According to r2SCAN+D3(BJ), neutral Ta on the Zr site (Ta_Zr) in ZrTaSeTe3 (space group #156) (24-atom host supercell) has a mean outward shift of the defect site's first shell of neighbours of -0.066 Å and a largest shift of a host atom of 0.093 Å.
According to r2SCAN+rVV10, a neutral S vacancy (site 3 of 6) in Sn2WMo2S10 (space group P1) (30-atom cell) has a mean outward shift of the defect site's first shell of neighbours of 0.143 Å and a largest shift of a host atom of 1.842 Å.
According to r2SCAN meta-GGA, a neutral missing N atom (V_N) (next to 3 Nb and 2 Ta) in ordered Ta0.5Nb0.5N (space group #150) (36-atom host supercell) has a mean outward shift of the defect site's first shell of neighbours of -0.012 Å and a largest shift of a host atom of 0.066 Å.
According to r2SCAN meta-GGA, a neutral O vacancy (site 1 of 3) in WTi3O8 (space group C2/m) (36-atom cell) has a mean outward shift of the defect site's first shell of neighbours of -0.115 Å and a largest shift of a host atom of 0.286 Å.
According to r2SCAN meta-GGA, a neutral Y vacancy (next to 1 Ge, 2 P and 3 Te) in Y8GeP3Te4 (space group R-3m) (32-atom cell) has a mean outward shift of the defect site's first shell of neighbours of 0.002 Å and a largest shift of a host atom of 0.106 Å.
According to r2SCAN meta-GGA, a neutral Ni-on-Ga antisite in LaNi3GaB (space group P-31m) (36-atom cell) has a mean outward shift of the defect site's first shell of neighbours of 0.001 Å and a largest shift of a host atom of 0.306 Å.
According to r2SCAN+D3(BJ), a neutral Zn vacancy in ZnC (space group P-3m1) (36-atom cell) has a mean outward shift of the defect site's first shell of neighbours of -0.058 Å and a largest shift of a host atom of 0.122 Å.
At the r2SCAN meta-GGA level, a neutral missing Sc atom (V_Sc) (site 1 of 3) in Sc5S7 (space group #12) (36-atom host supercell) shows a mean outward shift of the defect site's first shell of neighbours of 0.001 Å and a largest shift of a host atom of 0.181 Å.
According to r2SCAN meta-GGA, a neutral Na vacancy (site 2 of 2) in Na2TlInS4 (space group P2/m) (32-atom cell) has a mean outward shift of the defect site's first shell of neighbours of 0.038 Å and a largest shift of a host atom of 0.100 Å.
According to r2SCAN meta-GGA, a neutral S vacancy in BiSO (space group I4/mmm) (30-atom cell) has a mean outward shift of the defect site's first shell of neighbours of -0.025 Å and a largest shift of a host atom of 0.139 Å.
According to r2SCAN meta-GGA, a neutral missing P atom (V_P) (site 1 of 4) in ordered Ta0.75Nb0.25P (space group #25) (32-atom host supercell) has a mean outward shift of the defect site's first shell of neighbours of 0.017 Å and a largest shift of a host atom of 0.056 Å.
At the r2SCAN meta-GGA level, a neutral missing Cd atom (V_Cd) (site 1 of 2) in Cd2Zn5Te7 (space group #160) (42-atom host supercell) shows a mean outward shift of the defect site's first shell of neighbours of -0.293 Å and a largest shift of a host atom of 0.329 Å.